[DFT (r2SCAN)] NbP (I41md), at 300 K (remark: metallic, and in good metals electrons carry most of the heat; the lattice part leaves out scattering by electrons, so may be too high): lattice thermal conductivity = 51 W/(m K), isotopically pure lattice thermal conductivity = 51 W/(m K), lattice thermal conductivity in 100 nm grains = 23 W/(m K), lattice thermal diffusivity = 23 mm²/s, isochoric heat capacity = 2.23 MJ/(m³ K), heat capacity weighted anharmonic linewidth percent of frequency = 0.23
[r2SCAN+U] Sr6Co5O15 (C2), at 300 K: lattice thermal conductivity (a) = 3.9 W/(m K), lattice thermal conductivity (b) = 1.4 W/(m K), lattice thermal conductivity (c) = 2.8 W/(m K)
[r2SCAN+U] Ni₃O₄ (#65), at 600 K: lattice thermal conductivity (a) = 7.5 W/(m K), lattice thermal conductivity (b) = 8.2 W/(m K), lattice thermal conductivity (c) = 16 W/(m K)
[DFT (r2SCAN)] melilite-type Ba₂ZnGe₂OS₆, at 300 K: lattice thermal conductivity (a) = 2.1 W/(m K), lattice thermal conductivity (b) = 2.1 W/(m K), lattice thermal conductivity (c) = 1.9 W/(m K)
[DFT (r2SCAN)] Cu2HgSnS4 (I-42m), at 300 K: lattice thermal conductivity = 1.8 W/(m K), isotopically pure lattice thermal conductivity = 1.9 W/(m K), lattice thermal conductivity in 100 nm grains = 1.2 W/(m K), lattice thermal diffusivity = 1.0 mm²/s, isochoric heat capacity = 1.80 MJ/(m³ K), heat capacity weighted anharmonic linewidth percent of frequency = 2.9
[DFT (r2SCAN)] Be₂Sn₂AsP₃ (#5), at 600 K: lattice thermal conductivity = 12 W/(m K), isotopically pure lattice thermal conductivity = 12 W/(m K), lattice thermal conductivity in 100 nm grains = 5.1 W/(m K), lattice thermal diffusivity = 6.2 mm²/s, isochoric heat capacity = 1.93 MJ/(m³ K), heat capacity weighted anharmonic linewidth percent of frequency = 0.96
[DFT (r2SCAN)] ReAlGe (#107), at 600 K: lattice thermal conductivity (a) = 10 W/(m K), lattice thermal conductivity (b) = 10 W/(m K), lattice thermal conductivity (c) = 8.5 W/(m K)
[r2SCAN+U] Ni₂MnGeO₆ (#146), at 300 K: lattice thermal conductivity = 17 W/(m K), isotopically pure lattice thermal conductivity = 17 W/(m K), lattice thermal conductivity in 100 nm grains = 9.4 W/(m K), lattice thermal diffusivity = 5.3 mm²/s, isochoric heat capacity = 3.23 MJ/(m³ K), heat capacity weighted anharmonic linewidth percent of frequency = 1.2
[DFT (r2SCAN)] HoGaO3 (Pnma), at 600 K: lattice thermal conductivity (a) = 3.4 W/(m K), lattice thermal conductivity (b) = 3.6 W/(m K), lattice thermal conductivity (c) = 3.5 W/(m K)
[r2SCAN+U] Zn₂CoO₄ (#91), at 600 K: lattice thermal conductivity (a) = 5.6 W/(m K), lattice thermal conductivity (b) = 5.6 W/(m K), lattice thermal conductivity (c) = 6.2 W/(m K)
[DFT (r2SCAN)] LaB3O6 (C2/c), at 600 K: lattice thermal conductivity = 3.3 W/(m K), isotopically pure lattice thermal conductivity = 3.4 W/(m K), lattice thermal conductivity in 100 nm grains = 3.1 W/(m K), lattice thermal diffusivity = 1.0 mm²/s, isochoric heat capacity = 3.20 MJ/(m³ K), heat capacity weighted anharmonic linewidth percent of frequency = 3.8
[r2SCAN+U] Sr₂MnAsO₆ (#87), at 600 K: lattice thermal conductivity = 2.8 W/(m K), isotopically pure lattice thermal conductivity = 2.8 W/(m K), lattice thermal conductivity in 100 nm grains = 2.5 W/(m K), lattice thermal diffusivity = 0.84 mm²/s, isochoric heat capacity = 3.38 MJ/(m³ K), heat capacity weighted anharmonic linewidth percent of frequency = 6.1
[DFT (r2SCAN)] RbCdPO₄ (#11), at 300 K: lattice thermal conductivity (a) = 1.2 W/(m K), lattice thermal conductivity (b) = 1.5 W/(m K), lattice thermal conductivity (c) = 0.96 W/(m K)
[DFT (r2SCAN)] rutile MgF₂, at 300 K: lattice thermal conductivity (a) = 19 W/(m K), lattice thermal conductivity (b) = 19 W/(m K), lattice thermal conductivity (c) = 30 W/(m K); vs experiment: thermal conductivity = 21 W/(m K) (single crystal, in the basal plane), thermal conductivity = 21 W/(m K) (rutile, single crystal, along c, 300 K)
[DFT (r2SCAN)] FeN (#216), at 600 K (remark: These force constants put the top of the spectrum at 581 cm⁻¹, where frozen waves give 616, so the fit is doubtful): lattice thermal conductivity = 54 W/(m K), isotopically pure lattice thermal conductivity = 55 W/(m K), lattice thermal conductivity in 100 nm grains = 23 W/(m K), lattice thermal diffusivity = 16 mm²/s, isochoric heat capacity = 3.50 MJ/(m³ K), heat capacity weighted anharmonic linewidth percent of frequency = 0.85
[DFT (r2SCAN)] Ag₂TiTeO₆ (#146), at 300 K: lattice thermal conductivity = 1.5 W/(m K), isotopically pure lattice thermal conductivity = 1.5 W/(m K), lattice thermal conductivity in 100 nm grains = 1.4 W/(m K), lattice thermal diffusivity = 0.62 mm²/s, isochoric heat capacity = 2.46 MJ/(m³ K), heat capacity weighted anharmonic linewidth percent of frequency = 4.0
[r2SCAN+U] Mn15O20Br6 (Fm-3m), at 600 K (remark: These force constants put the top of the spectrum at 667 cm⁻¹, where frozen waves give 708, so the fit is doubtful): lattice thermal conductivity = 2.9 W/(m K), isotopically pure lattice thermal conductivity = 2.9 W/(m K), lattice thermal conductivity in 100 nm grains = 2.3 W/(m K), lattice thermal diffusivity = 1.0 mm²/s, isochoric heat capacity = 2.84 MJ/(m³ K), heat capacity weighted anharmonic linewidth percent of frequency = 3.0
[r2SCAN+rVV10] KBiP2Se6 (P21), at 300 K: lattice thermal conductivity (a) = 0.40 W/(m K), lattice thermal conductivity (b) = 0.42 W/(m K), lattice thermal conductivity (c) = 0.30 W/(m K)
[r2SCAN+rVV10] CsYCdSe₃ (#63), at 600 K: lattice thermal conductivity = 0.70 W/(m K), isotopically pure lattice thermal conductivity = 0.70 W/(m K), lattice thermal conductivity in 100 nm grains = 0.62 W/(m K), lattice thermal diffusivity = 0.53 mm²/s, isochoric heat capacity = 1.32 MJ/(m³ K), heat capacity weighted anharmonic linewidth percent of frequency = 4.7
[r2SCAN+rVV10] Sr₂GeSe₂S₂ (#40), at 300 K: lattice thermal conductivity (a) = 1.1 W/(m K), lattice thermal conductivity (b) = 1.1 W/(m K), lattice thermal conductivity (c) = 1.1 W/(m K)
[r2SCAN+rVV10] BiGa₂Se₄ (#126), at 600 K: lattice thermal conductivity = 1.5 W/(m K), isotopically pure lattice thermal conductivity = 1.5 W/(m K), lattice thermal conductivity in 100 nm grains = 1.1 W/(m K), lattice thermal diffusivity = 1.0 mm²/s, isochoric heat capacity = 1.52 MJ/(m³ K), heat capacity weighted anharmonic linewidth percent of frequency = 3.0
[DFT (r2SCAN)] Th₃N₄ (#166), at 300 K: lattice thermal conductivity = 5.5 W/(m K), isotopically pure lattice thermal conductivity = 5.5 W/(m K), lattice thermal conductivity in 100 nm grains = 3.7 W/(m K), lattice thermal diffusivity = 2.7 mm²/s, isochoric heat capacity = 2.05 MJ/(m³ K), heat capacity weighted anharmonic linewidth percent of frequency = 3.3
[r2SCAN+rVV10] K₂MgZr₂Se₆ (#12), at 300 K: lattice thermal conductivity (a) = 2.1 W/(m K), lattice thermal conductivity (b) = 1.7 W/(m K), lattice thermal conductivity (c) = 1.1 W/(m K)
[DFT (r2SCAN)] LaSnSbO₆ (#149), at 300 K: lattice thermal conductivity (a) = 9.4 W/(m K), lattice thermal conductivity (b) = 9.4 W/(m K), lattice thermal conductivity (c) = 6.4 W/(m K)